## Pt$_{2}$PbO$_{4}$ [P$\bar{1}$], (001) face, terminated by a half-occupied layer of Pt over Pb
r2SCAN results
specific surface energy: 1.27 J m⁻²

## Ag$_{2}$ZrSe$_{2}$O$_{6}$F$_{2}$ [Cmce], (021) face, terminated by a half-occupied layer of Ag$_{2}$Se$_{4}$ over O
r2SCAN results
specific surface energy: 0.61 J m⁻²

## Ca5Ag3 [I4/mcm], (110) surface, ending in half a plane of Ca2Ag2 over 2 Ca
r2SCAN results
specific surface energy: 0.75 J m⁻²

## PdGdSb [P6$_{3}$mc], (10$\bar{1}$0) face, terminated by PdSb over 2 Gd
r2SCAN results
specific surface energy: 1.24 J m⁻²

## ordered Ti$_{2}$In$_{0.5}$Ga$_{0.5}$N [P$\bar{6}$m2], (0001) face, terminated by a half-occupied layer of In over Ti
r2SCAN results
specific surface energy: 1.79 J m⁻²

## Zr$_{2}$Te$_{3}$ [R$\bar{3}$], (10$\bar{1}$0) face, terminated by Zr$_{2}$Te$_{3}$ over Zr$_{2}$Te$_{3}$
r2SCAN+rVV10 results
specific surface energy: 0.86 J m⁻²

## CaHfPt2 [P4/mmm], (100) surface, ending in half a plane of Pt over CaHf
r2SCAN results
specific surface energy: 1.44 J m⁻²

## TlAuNa$_{4}$ [Fmmm], (010) face, terminated by a half-occupied layer of Na$_{2}$Tl$_{2}$ over 3 Na
r2SCAN results
specific surface energy: 0.50 J m⁻²

## TiCr$_{2}$S$_{4}$ [C2/m], (100) face, terminated by Cr over 2 S
r2SCAN results
specific surface energy: 0.52 J m⁻²

## Sr$_{3}$LiSbO$_{6}$ [R$\bar{3}$c], (01$\bar{1}$2) face, terminated by a half-occupied layer of LiSr over O
r2SCAN results
specific surface energy: 1.09 J m⁻²

## Cu$_{2}$SiSe$_{2}$S [Cmc2$_{1}$], (310) face, terminated by Se (out of SiSe$_{2}$S) over Cu, SiSeS (out of SiSe$_{2}$S) and Cu
r2SCAN results
specific surface energy: 0.27 J m⁻²

## Y2ScIrGa3Ge2 [Amm2], (010) surface, ending in Y over Ge
r2SCAN results
specific surface energy: 1.12 J m⁻²

## ZrTiSe4 [P2/m], (001) surface, ending in 2 Se over ZrTi
r2SCAN+rVV10 results
specific surface energy: 0.17 J m⁻²

## bonshtedtite (sodium iron carbonophosphate), (100) face, terminated by O over O and NaFeO$_{2}$
r2SCAN+U results
specific surface energy: 0.49 J m⁻²

## LaSr$_{3}$P$_{3}$ [P2$_{1}$3], (100) face, terminated by a half-occupied layer of P over SrLa
r2SCAN+rVV10 results
specific surface energy: 1.03 J m⁻²

## Pd$_{2}$GdSi [Pnma], (010) face, terminated by Pd over GdSi
r2SCAN results
specific surface energy: 1.54 J m⁻²